Calculated properties

tetragonal Nb2Pt(221) (P42/mnm) by r²SCAN => surface energy 2.6 J/m2
rhombohedral SrAl2As2O7(10-14) (R32) by r²SCAN => surface energy 0.9 J/m2
orthorhombic KSrVO4(010) (Pnma) by r²SCAN+rVV10 => surface energy 0.8 J/m2
monoclinic Ti5In2(112) (C2/m) by r²SCAN => surface energy 1.6 J/m2
rhombohedral Ta2V3Mn(11-23) (R-3m), spin-unpolarized by PBEsol => surface energy 3.3 J/m2
tetragonal Tl2PbBi(001) (P4mm), differently terminated by PBEsol => surface energy 0.3 J/m2
seligmannite (PbCuAsS3), (001) surface by r²SCAN+rVV10 (remark: may be polar) => surface energy 0.6 J/m2
orthorhombic HfTi2Ge(010) (Cmcm) by r²SCAN+rVV10 => surface energy 2.1 J/m2
orthorhombic Hf5Zr5Ga6(231) (Amm2) by r²SCAN => surface energy 1.9 J/m2
tetragonal Li2AgSn2(116) (I41/amd) by r²SCAN+rVV10 => surface energy 0.8 J/m2
ZrSi2-type HfGe2(131) by r²SCAN+rVV10 => surface energy 1.4 J/m2
triclinic ZrBe8Sn7As12P4(001) (P1) by r²SCAN (remark: may be polar) => surface energy 0.9 J/m2
triclinic CaMg8Hg3Se12(10-1) (P1) by r²SCAN => surface energy 0.4 J/m2
monoclinic Mg3FeO4(11-2) (C2/m) by r²SCAN+U+rVV10 => surface energy 1.2 J/m2
monoclinic Ti3TaN2(10-1) (P21/m) by r²SCAN => surface energy 2.7 J/m2
orthorhombic Ba5Ga4Se10(001) (Cmme) by r²SCAN => surface energy 0.4 J/m2